1. Hf2TiMnAl3 (space group P6mm), -2% uniaxial strain along [11-20]: r²SCAN (remark: doubtful) electronic density of states near the Fermi level (within about 0.2 eV) 0.487 states/eV per atom, spin polarization ratio near the Fermi energy 41.84 %, maximum local spin moment 3.393 μ_B, total energy per atom referenced to zero strain 4.097 meV per atom, uniaxial stress σ (positive in tension) -3.829 GPa